First-principles data

cleavage of the Si-H bond of SiH(CH3)2-H (a cluster model of hydrogen-rich SiC or SiCO) by OH⁻ in aqueous solution, 3 further explicit waters, etchant at 1 mol/L, associative path / PBE0-D3(BJ)/SMD//B3LYP-D4 (remark: this method missed its lab check) / Gibbs free energy of the reactant complex relative to the separated reactants at 25 °C 27.6 kJ mol⁻¹ / relative Gibbs energy of TS1 (Si-O formation, 25 °C, separated reactants taken as zero) 75.5 kJ mol⁻¹ / Gibbs free energy of the first intermediate (adduct) relative to the separated reactants at 25 °C 71.0 kJ mol⁻¹ / Gibbs free energy of TS2 (Si–H bond cleavage) relative to the separated reactants at 25 °C 77.0 kJ mol⁻¹ / Gibbs free energy of the second intermediate (bond cleaved, new group on the central atom) relative to the separated reactants at 25 °C 36.9 kJ mol⁻¹ / ΔG of the product complex vs. separated reactants (25 °C) -58.8 kJ mol⁻¹
the aqueous cleavage of the Si-H bond of SiH(SiH3)(OH)-H (a cluster model of silicon) by water, 3 further explicit waters, in pure water, associative path / r²SCAN-D4/SMD//B3LYP-D4 (remark: this method missed its lab check) / Gibbs free energy of the reactant complex relative to the separated reactants at 25 °C 11.2 kJ mol⁻¹ / Gibbs free energy of the intermediate (adduct) relative to the separated reactants at 25 °C 80.1 kJ mol⁻¹ / G(TS2) − G(separated reactants) for the Si–H bond-breaking and H-transfer step at 25 °C 77.5 kJ mol⁻¹ / ΔG of the product complex vs. separated reactants (25 °C) -77.3 kJ mol⁻¹
the aqueous oxidation of the Si-Si bond of Si(SiH3)(OH)2-SiH3 (a cluster model of silicon) by H2O2, 2 further explicit waters, etchant at 1 mol/L, multistep oxidation / ωB97M-V/SMD//B3LYP-D4 (remark: this method missed its lab check) / Gibbs free energy of the reactant complex relative to the separated reactants at 25 °C 17.8 kJ mol⁻¹ / Gibbs free energy of the first intermediate (adduct) relative to the separated reactants at 25 °C 80.9 kJ mol⁻¹ / ΔG(separated reactants → adduct Int2) at 25 °C 38.4 kJ mol⁻¹ / relative Gibbs free energy G_rel of TS3 versus separated reactants, Si-O formation, Si-Si and O-O bond breaking and H transfer, 25 °C 84.6 kJ mol⁻¹ / ΔG of the product complex vs. separated reactants (25 °C) -532.1 kJ mol⁻¹
aqueous cleavage of the Si-N bond of Si(OSi(OH)3)(OH)2-NHSiH3 (a cluster model of nitride with silica on it) by H2PO4⁻, 3 further explicit waters, etchant at 1 mol/L, associative path / ωB97M-V/C-PCM//B3LYP-D4 (remark: this method missed its lab check) / Gibbs free energy of the reactant complex relative to the separated reactants at 25 °C -19.9 kJ mol⁻¹ / relative Gibbs energy of TS1 (Si-O formation, 25 °C, separated reactants taken as zero) 36.3 kJ mol⁻¹ / Gibbs free energy of the intermediate (adduct) relative to the separated reactants at 25 °C -17.4 kJ mol⁻¹ / Gibbs free energy of TS2 (Si–N bond cleavage) relative to the separated reactants at 25 °C -8.5 kJ mol⁻¹ / ΔG of the product complex vs. separated reactants (25 °C) -52.0 kJ mol⁻¹